Computed values

- Cu$_{2}$SiTe$_{4}$ [No. 121]: r²SCAN+rVV10 heat of formation -0.05 eV atom⁻¹
- IrSnBi [F-43m]: DFT (r2SCAN) heat of formation -0.05 eV atom⁻¹